Calculations on SrLa$_{2}$Pt$_{9}$ (R$\bar{3}$m) with r2SCAN meta-GGA yield an ε$_{2}$^inter(3 eV) of 13 and an ε$_{2}$^inter(5 eV) of 7.6.